* SnCd$_{3}$SSe$_{3}$ (space group R3m), at 0.5 GPa: r2SCAN lattice parameter a 4.030 Å, c-axis lattice parameter 39.46 Å, ρ$_{calc}$ 6.506 g/cm³, mean nearest-neighbour (NN) spacing 2.824 Å, shortest S–neighbor distance in the first coordination shell 2.761 Å, longest S–neighbour distance in the first coordination sphere 2.780 Å
* PtTe (space group R-3m), -0.8% biaxial strain in the (0001) plane: HISS electronic density of states near the Fermi level (within about 0.2 eV) 0.372 states/eV per atom, mean Fermi velocity ⟨v$_{F}$⟩ 9.714 10⁵ m/s
* In3Al3N5Sb (space group Cm): PET-OMAD-S (machine-learned potential) cell volume per atom 14.9 A^3/atom
* ScPt2Zn3 (space group P6/mmm), -0.5% biaxial strain in the (0001) plane: PBEsol computed E$_{g}$ 0.00 eV